Computed values

1. a-Al2O3 with 7.2 F/nm², ligand transfer F* + SiHCl(CH3)2 → H* + SiFCl(CH3)2, which hands H to a top Al atom (originally bonded to 2 O and 2 F), 1.11 nm² cell: r2SCAN+rVV10 (remark: one patch of a glass that a learned potential made; the surface is metastable, as it has a lower form) length of the H–Al bond formed in the reaction, in the product geometry 1.56 Å